ZrTa3C4(100) surface (space group I4/mmm) / DFT-r2SCAN / adsorption energy of intact H2O (r²SCAN): -0.71 eV
WBe8Sn3Si4P16 (space group I-4) / DFT-r2SCAN / density ρ: 3.50 g/cm³ / formation energy with respect to competing phases: 91 meV/atom / E_coh: 4.08 eV/atom
InSbS3 (space group Pnma) / DFT-HSE06 / theoretical min. direct gap: 2.27 eV / theoretical band-gap energy (incl. SOC): 2.10 eV
Y4Ga2N(001) surface (space group I4/mmm) / DFT-r2SCAN / adsorption energy of intact N2 (r²SCAN): -1.00 eV
LaRhO3 (space group Pnma) / DFT-HSE06 / theoretical min. direct gap: 2.14 eV; vs observed: band gap 1.35 eV
NiRhAl2(110) surface (space group P4/mmm), without spin polarization / DFT-r2SCAN / workfunction: 4.8 eV
MgSb4O8 (space group P1) / DD-r2SCANH with spin-orbit coupling / offset of the lowest direct gap above the band gap computed with DD-r²SCANH: 0.17 eV
Ti2VO5(110) surface (space group Cmcm) / DFT-r2SCAN / surface energy σ: 0.9 J/m2
Pt3VC32S16F48 (space group P-1) / DFT-HSE06 / theoretical band-gap energy (incl. SOC): 0.88 eV
MnGa7Ta8F48 (space group P1) / PBE0 (remark: the magnetic order is undecided) / magnetic moment per atom: 0.1 μ_B/atom
Cr3Pd13(111) surface (space group Amm2) / RPBE / RPBE adsorption energy of H: -0.40 eV
Ag2SiSe3 (space group Cmc21), point defect P_Se / the study of a defect (r2SCAN+rVV10, along one configuration coordinate) / FWHM of the defect emission band at 300 K: 0.18 eV
Hg2CdS3(22-1) surface (space group Cc) / r2SCAN+rVV10 / surface energy σ: 0.5 J/m2
half-Heusler VFeSb / DFT-r2SCAN / ΔHf: -0.1 eV/atom
PtAsSe (space group Pbcn) / HSE06+D3 / theoretical VBM–CBM gap: 1.8 eV
Bi2HgSe4 (space group C2/m) / r2SCAN+rVV10 / bulk modulus B: 33 GPa
Gd2Te4O11 (space group C2/c) / DFT-r2SCAN / G-modulus: 39 GPa / E: 96 GPa
Ba2Mg3Si4 (space group C2/m) / DFT-r2SCAN / density ρ: 3.50 g/cm³ / formation energy with respect to competing phases: -3 meV/atom / E_coh: 3.51 eV/atom / DOS at EF: 0.17 per eV per atom
Pb2SiSe4 (space group P21/c) / r2SCAN+rVV10 / bulk modulus B: 21 GPa
Gd2MgPtO6 (space group P21/c) / DFT-r2SCAN / ΔHf: -2.7 eV/atom
WTe8Se7O32 (space group P1) / DFT-r2SCAN / mean atomic volume: 16 A^3/atom
Li2PdPt (space group R3m) / DFT-r2SCAN (remark: with most of the surface rearranged) / elongation of the Wulff shape: 1.01 / particle flatness (Wulff model): 1 / ⟨γ⟩_Wulff: 1.251 J/m2 / 5 nm particle formation energy: -0.389 eV/atom / particle sphericity from the Wulff construction: 0.95
pyrochlore Tb2Zr2O7 / the study of doping limits (r2SCAN, against HSE06's band edges) / E_CBM − E_pin for n-type doping: 0.70 eV
CaLaGa3O7 (space group Cmm2) / DD-r2SCANH with spin-orbit coupling / offset of the lowest direct gap above the band gap computed with DD-r²SCANH: 0.00 eV